DFT results

r²SCAN+U predicts that VMgF6 [#2] has a conduction-band density-of-states effective mass of 18 mₑ, a N_c at 300 K of 1.9e+21 cm⁻³, an energy difference from the first conduction band to the next with the same spin of 0.00 eV, an opposite-spin CB edge relative to the overall CB minimum of 0.74 eV, a hole effective mass of 19 mₑ and a density of states effective mass of holes of 13 mₑ.

r2SCAN predicts that Cs2TlScF6 [Fm-3m] has a conduction-band density-of-states effective mass of 3.3 mₑ, a N_c at 300 K of 1.5e+20 cm⁻³, an E_CB2 − E_CB1 of 0.25 eV, a hole effective mass of 1.4 mₑ, a density of states effective mass of holes of 3.2 mₑ and a valence band effective density of states N_v at 300 K of 1.4e+20 cm⁻³.

r²SCAN+rVV10 gives ThAgFrS3 [#63] a conduction-band density-of-states effective mass of 1.6 mₑ, a N_c at 300 K of 5.3e+19 cm⁻³, an E_CB2 − E_CB1 of 0.00 eV, a hole effective mass of 1.3 mₑ, a density of states effective mass of holes of 2.2 mₑ and a valence band effective density of states N_v at 300 K of 8e+19 cm⁻³.

r²SCAN+rVV10 gives Bi2TeSeCl2 [P3m1] a conduction-band density-of-states effective mass of 0.63 mₑ, a N_c at 300 K of 1.2e+19 cm⁻³, an E_CB2 − E_CB1 of 0.79 eV, a hole effective mass of 1.2 mₑ, a density of states effective mass of holes of 2.3 mₑ and a valence band effective density of states N_v at 300 K of 8.8e+19 cm⁻³.

r2SCAN gives CuI2O6 [#4] a conduction-band density-of-states effective mass of 6.5 mₑ, a N_c at 300 K of 4.1e+20 cm⁻³, an energy difference from the first conduction band to the next with the same spin of 0.02 eV, a density of states effective mass of holes of 22 mₑ, a valence band effective density of states N_v at 300 K of 2.6e+21 cm⁻³ and a ΔE to next VB (same spin) of 0.00 eV.

r2SCAN predicts that ordered Ba0.8Sr0.2O [#87] has a conduction-band density-of-states effective mass of 1.1 mₑ, a N_c at 300 K of 2.9e+19 cm⁻³, an E_CB2 − E_CB1 of 0.61 eV, a hole effective mass of 1.0 mₑ, a density of states effective mass of holes of 2.4 mₑ and a valence band effective density of states N_v at 300 K of 9.5e+19 cm⁻³.

r²SCAN+rVV10 gives CdSrCsBr5 [#15] a conduction-band density-of-states effective mass of 0.45 mₑ, a N_c at 300 K of 7.5e+18 cm⁻³, an E_CB2 − E_CB1 of 0.72 eV, a hole effective mass of 4.4 mₑ, a density of states effective mass of holes of 3.7 mₑ and a valence band effective density of states N_v at 300 K of 1.8e+20 cm⁻³.

r2SCAN predicts that UB3H12 [#226] has a conduction-band density-of-states effective mass of 2.1 mₑ, a N_c at 300 K of 7.8e+19 cm⁻³, an energy difference from the first conduction band to the next with the same spin of 0.00 eV, an opposite-spin CB edge relative to the overall CB minimum of 0.49 eV, a hole effective mass of 9.9 mₑ and a density of states effective mass of holes of 12 mₑ.

r²SCAN+rVV10 gives C6H15NO4 [#5] a conduction-band density-of-states effective mass of 5.0 mₑ, a N_c at 300 K of 2.8e+20 cm⁻³, an E_CB2 − E_CB1 of 0.47 eV, a hole effective mass of 33 mₑ, a density of states effective mass of holes of 18 mₑ and a valence band effective density of states N_v at 300 K of 1.9e+21 cm⁻³.

r2SCAN gives K4As2O7 [#15] a conduction-band density-of-states effective mass of 0.52 mₑ, a N_c at 300 K of 9.4e+18 cm⁻³, an E_CB2 − E_CB1 of 0.74 eV, a density of states effective mass of holes of 29 mₑ, a valence band effective density of states N_v at 300 K of 3.9e+21 cm⁻³ and an energy separation between the two highest valence bands of 0.00 eV.

r2SCAN gives V2ZnO6 [#2] a conduction-band density-of-states effective mass of 5.5 mₑ, a N_c at 300 K of 3.2e+20 cm⁻³, an E_CB2 − E_CB1 of 0.04 eV, a hole effective mass of 4.1 mₑ, a density of states effective mass of holes of 4.6 mₑ and a valence band effective density of states N_v at 300 K of 2.5e+20 cm⁻³.

r²SCAN+rVV10 gives C17H10Br2O4S [#2] a conduction-band density-of-states effective mass of 8.4 mₑ, a N_c at 300 K of 6.1e+20 cm⁻³, an E_CB2 − E_CB1 of 0.01 eV, a hole effective mass of 21 mₑ, a density of states effective mass of holes of 14 mₑ and a valence band effective density of states N_v at 300 K of 1.3e+21 cm⁻³.

r2SCAN gives Nb3Mg2Bi3O14 [#166] a conduction-band density-of-states effective mass of 0.63 mₑ, a N_c at 300 K of 1.3e+19 cm⁻³, an E_CB2 − E_CB1 of 0.14 eV, a hole effective mass of 1.9 mₑ, a density of states effective mass of holes of 3.0 mₑ and a valence band effective density of states N_v at 300 K of 1.3e+20 cm⁻³.

r²SCAN+rVV10 predicts that C12H15NO8S [#4] has a conduction-band density-of-states effective mass of 20 mₑ, a N_c at 300 K of 2.2e+21 cm⁻³, an E_CB2 − E_CB1 of 0.00 eV, a hole effective mass of 24 mₑ, a density of states effective mass of holes of 14 mₑ and a valence band effective density of states N_v at 300 K of 1.2e+21 cm⁻³.

r²SCAN+rVV10 predicts that C5H7NO5S [#14] has a conduction-band density-of-states effective mass of 12 mₑ, a N_c at 300 K of 1.1e+21 cm⁻³, an E_CB2 − E_CB1 of 0.00 eV, a hole effective mass of 18 mₑ, a density of states effective mass of holes of 11 mₑ and a valence band effective density of states N_v at 300 K of 9.1e+20 cm⁻³.

r²SCAN+rVV10 predicts that Nb2K4S11 [#29] has a conduction-band density-of-states effective mass of 3.3 mₑ, a N_c at 300 K of 1.5e+20 cm⁻³, an E_CB2 − E_CB1 of 0.00 eV, a hole effective mass of 7.4 mₑ, a density of states effective mass of holes of 7.9 mₑ and a valence band effective density of states N_v at 300 K of 5.6e+20 cm⁻³.